We ran r2SCAN on a P_O center in wurtzite ZnO [P63mc] (net magnetization 1 μB (q = +2), 0 μB (q = +1)) (remark: one charge is never the lowest (negative U); the spin is unsure; such energies were too low in their lab check) and found that its vertical emission energy for radiative capture of an electron by the defect in charge state +2 is 0.22 eV and its optical ionization energy (vertical) for hole detrapping from charge +2 is 1.04 eV.

We ran r2SCAN+rVV10 on one NO molecule in regular-density glassy SiO2 (structure created by bond switching) (remark: not checked against measurements; the glass is a bond-switching model; the search can miss sites where the gas takes an electron or reacts) and found that its energy of solution at the energetically preferred site (w.r.t. the free gas, negative means bound, median of 5 model cells) is -0.36 eV and its dissolution energy at the most favorable site including zero-point energy (referenced to the free gas, negative for binding, median across 5 cells) is -0.33 eV.

When a Si dangling bond (backed by three Si) near the interface of HfO2 on Si(001) (0.7 Å into the Si from interface 2, the lower (001) face of Si against HfO2, total charge 0, reaction: among the atoms of Si-H + HCl, a step that breaks Si-H, O-H and Hf-Cl and forms Si-Cl, Hf-Cl, Hf-H and H-H) is calculated with HISS (remark: one path at one site in one model; a more direct path may be much lower; not checked against measurements), the energy of the activated complex (ref. charge-neutral passivated site alone and free HCl) is 1.51 eV.

When GaN (10-10) surface, bare before adsorption, with 8.1 × 10¹⁴ Cl atoms/cm² adsorbed (0.99 nm² supercell) is calculated with r2SCAN+rVV10 (remark: a rebuilt layer, which a real surface needn't reach), the mean net atomic charge (Bader) of added Cl with 1 Ga neighbours is -0.58 e and the mean Cl-Ga bond distance for added Cl coordinated to 1 Ga is 2.141 Å.

We ran LAK on r2SCAN geometries on an O atom (bonded to 2 In and 1 Ga; 3.41 Å from the defect) at an O vacancy holding one H (charge -1; as H on metal; the missing O was bonded to 3 In and 1 Ga; nearest metals In at 2.1 Å, In at 2.2 Å, Ga at 2.5 Å, In at 2.7 Å and In at 3.6 Å) in In-Ga-O in the amorphous phase (In:Ga at. ratio 3:1) (remark: such values missed their lab check; a learned potential made the glass; it may ionize in a larger cell; metals trap two of the electrons, and in HSE06 such forms are almost never as stable as charge +1) and found that its C_Q(¹⁷O) is 4.57 MHz.

When an N atom (bonded to 2 C and Hf; one of 2 alike) of intact adsorbed HfCp(NMe2)3 on amorphous InGaZnO4 with 6.9 OH per nm² (coverage 0.86 per nm²) is calculated with PBEsol ΔSCF on r2SCAN+rVV10 geometries (remark: not checked against measurements; one small patch, and a learned potential made the glass; the surface is metastable, as it has a lower form), the N 1s CLS referenced to N bonded to 2 C and Hf in free CpHf(NMe2)3, average of 3 like atoms is -0.35 eV.

When the band of the bend of CH bonded to two C and two Mo (mixed with the bend of CH bonded to two C and Mo; C-C stretch of CH bonded to two C and Mo; the 4th highest in wavenumber of 7 such; 2 modes per cell) at the reacting site after the step RuCp2 → Ru(C5H5)* + C5H5* on Mo(110) with no preadsorbed species (1.1 nm² surface cell) is calculated with r2SCAN+rVV10 (remark: not checked against measurements; the product may have lower forms), the infrared band strength per cell for out-of-plane polarisation is 0.9 km/mol.

When a loss peak (mostly the O-H stretch of OH bonded to Hf) in the infrared difference spectrum (after less before, reacting groups only, field normal to the surface, 20 cm-1 line width) of the step O-H* + AlEt3 → O-AlEt2* + C2H6 on hydroxylated m-HfO2(-111) (2.3 terminal OH and 2.3 μ-OH per nm²) (1.3 nm² surface cell) is calculated with r2SCAN+rVV10 (remark: not checked against measurements; the product may have lower forms), the magnitude of the negative IR difference peak per cell, as the intensity of one line of equal height is 12 km/mol.

When In_Si–Te_Si in Si-I (charge 0, spin 1/2, about C3v symmetry, nucleus: Si with 4 Si at 2.36 Å, 4.27 Å from the atom with the most spin, mean of 3 alike) is calculated with r2SCAN on HSE06 geometries (remark: the cell is far too small for this state; rough, as it's sensitive to the k-mesh; the isotropic part lacks core polarization), the A_iso(²⁹Si) is -14.0 MHz and the axial component b of the ²⁹Si hyperfine tensor (A∥ = a + 2b) is 0.10 MHz.

When gaseous VO2(OH) (name: hydroxodioxovanadium) is calculated with binary-encounter-Bethe (BEB) theory on G0W0 levels//ωB97X-D3(BJ) (remark: not checked against measurements), the total electron impact ionisation cross-section at 12 eV is 0.0339 Å², the total electron impact ionisation cross-section at 15 eV is 0.744 Å², the total electron impact ionisation cross-section at 20 eV is 2.48 Å², the total electron impact ionisation cross-section at 30 eV is 4.97 Å², the total electron impact ionisation cross-section at 50 eV is 7.42 Å² and the total electron impact ionisation cross-section at 70 eV is 8.32 Å².

We ran HISS on a C_Al center in 2H-AlN (μ_tot(q = -2) = 1 μB, μ_tot(q = -3) = 0 μB, q = -3 in a metastable atomic configuration) (remark: it has rearranged away from the named sites; one charge is never the lowest (negative U); this method missed its lab check) and found that its trap level E_t − E_v (-2/-3) is 5.62 eV and its trap depth E_c − E_t (-2/-3) is 0.99 eV.

We ran binary-encounter-Bethe (BEB) theory on G0W0 levels//ωB97X-D3(BJ) on gaseous BBr3(NCMe) (name: (acetonitrile)tribromoboron) (remark: not checked against measurements) and found that its Maxwellian electron-impact ionization rate coefficient at T_e = 2 eV is 1e-15 m³/s, its Maxwellian electron-impact ionization rate coefficient at T_e = 3 eV is 7.2e-15 m³/s, its Maxwellian electron-impact ionization rate coefficient at T_e = 5 eV is 4.1e-14 m³/s and its Maxwellian electron-impact ionization rate coefficient at T_e = 10 eV is 1.8e-13 m³/s.

When the reaction Co(tmeda)Cl2* → CoCl2* + tmeda* on Si-terminated CoSi2(111) precovered with 2.7 N(CH3)2 per nm² (1.49 nm² cell, tmeda: tetramethylethylenediamine) is calculated with harmonic transition-state theory on r2SCAN+rVV10//rev-vdW-DF2 (remark: the same calculation in rev-vdW-DF2 missed its lab check on clean surfaces' barriers; DFT didn't follow the whole path; may be too fast, as any rise to the separated fragments isn't counted; further bonds break past the saddle), the log10 of the reactive sticking probability at 300 °C, assuming no blocking by the layer is -2.8.

We ran PBEsol on diffusion of the pair of substitutional Si and a vacancy on Al sites along the Σ11 (113)[1-10] symmetric tilt grain boundary in L12 Al3Sc (remark: not checked against measurements; a lower path may exist) and found that its barrier height for diffusive migration along [1-10] is 0.99 eV, its barrier height for diffusive migration along [33-2] is 1.22 eV, its migration barrier along the easiest direction, referenced to bulk is -0.07 eV and its migration barrier in the easiest direction minus the bulk's, plus the segregation energy is -0.19 eV.

When the reaction Si-OH + CH3OH → Si-OCH3 + H2O of one molecule with one Si-OH bond in Si36O75H6 model of amorphous SiO2 with a 1:6 OH-to-Si ratio (local environment of one typical 1.61 Å bond: 4 O around the attacked Si, 1 H and 1 Si on the leaving O, whose remaining bond makes 123° with that bond) is calculated with transition-state theory on r2SCAN+rVV10 (remark: not checked against measurements; the glass is a bond-switching model; other bonds change too; may be several orders of magnitude too high; no tunnelling or back reaction), the log10(r/s⁻¹) for the per-bond rate r at 25 °C and an equilibrium gas pressure of 1 bar is -14.6.

When low-k organosilicate cluster model Si(CH3)2O(SiH2O)2 (ring), Si-O bond of Si(CH3)2-O, aqueous cleavage by HF2⁻ (with 3 extra explicit water molecules and 1 M etchant, via an associative route) is calculated with ωB97M-V/C-PCM//B3LYP-D4 (remark: this method missed its lab check), the activation free energy at 25 °C (largest rise from the reactants or any earlier minimum) is 94.0 kJ/mol and the log10 of the pseudo-first-order Eyring rate constant per bond in s⁻¹ at 25 °C and 1 mol/L etchant is -3.7.